NaAuPbSe2 [P2/c] was studied in SevenNet-l3i5 (machine-learned potential), where its volume equals 28.7 Å³ per atom.

Within DFT-r2SCAN, Sc5 Sn1 Te5 [No. 12] is found to have a volume of 27.6 Å³ per atom.

BaAu3Si [R3m] was studied in DFT-r2SCAN, where its volume equals 23.3 Å³ per atom.

Within DFT-r2SCAN, Mn2 Os2 Ta1 V3 [No. 107] is found to have a volume of 13.3 Å³ per atom.

Within SevenNet-0 (machine-learned potential), Al1 Ni1 Sc2 [No. 123] is found to have a volume of 17.7 Å³ per atom.

Within r²SCAN+D3(BJ), Nb1 Ta3 Te4 Ti4 [No. 107] is found to have a volume of 20.9 Å³ per atom.

Within r²SCAN+SOC, SrInClBr2 [P21/m] is found to have a volume of 34.5 Å³ per atom.

Al1 As1 In1 P1 [No. 8] was studied in DFT-HSE06, where its volume equals 24.1 Å³ per atom.